Crystal; Space group; Case; Method; Remark; Result
GaSb; F-43m, no. 216; Sb primary knock-on atom (PKA), single 8.29 eV recoil event, 4 Ga nearest neighbours, 144-atom supercell at 0 K, initial velocity ~3° from [-1-1-1] and 3° from the vector to one of those neighbours, aimed to miss the Ga atom 2.6 Å ahead by 0.1 Å; r2SCAN molecular dynamics; -; "kinetic energy of the primary knock-on atom at 78.62 fs 0.17 eV; kinetic energy of the primary knock-on atom at 116.84 fs 0.12 eV; kinetic energy of the primary knock-on atom at 172.91 fs 0.00 eV; kinetic energy of the primary knock-on atom at 255.41 fs 0.09 eV; kinetic energy of the primary knock-on atom at 382.91 fs 0.09 eV; kinetic energy of the primary knock-on atom at 577.91 fs 0.01 eV"
InGaAs2; -; recoiling In atom, CuAu-ordered zinc blende structure, bonded to 4 As, 144-atom cell at 0 K, kicked along [-0.48 -0.73 1], 14° from pointing at a bonded neighbour, on a line that passes 0.6 Å from the As atom 2.5 Å ahead, one trajectory after a recoil of 10.9 eV; r2SCAN molecular dynamics; -; "kinetic energy of the primary knock-on atom at 7.85 fs 10.23 eV; kinetic energy of the primary knock-on atom at 10.56 fs 9.59 eV; kinetic energy of the primary knock-on atom at 16.32 fs 7.35 eV; kinetic energy of the primary knock-on atom at 23.13 fs 4.06 eV; kinetic energy of the primary knock-on atom at 34.17 fs 1.43 eV; kinetic energy of the primary knock-on atom at 50.65 fs 0.89 eV"
ZnGaInO4; -; O primary knock-on atom (PKA), layered, Ga/Zn ordering, b < a < c, PKA with 3 In and 1 Zn nearest neighbours, 182 atoms at 0 K, fired roughly 3° away from [-100], 30° from the closest bond, track passing 1.1 Å from the In atom 1.9 Å ahead, one simulation of a 17.2 eV kick; r2SCAN molecular dynamics; may be off, as a trajectory didn't conserve energy well; "kinetic energy of the primary knock-on atom at 3.12 fs 15.57 eV; kinetic energy of the primary knock-on atom at 3.91 fs 14.47 eV; kinetic energy of the primary knock-on atom at 5.5 fs 11.32 eV; kinetic energy of the primary knock-on atom at 9.03 fs 7.10 eV; kinetic energy of the primary knock-on atom at 12.33 fs 8.85 eV; kinetic energy of the primary knock-on atom at 18.9 fs 5.81 eV"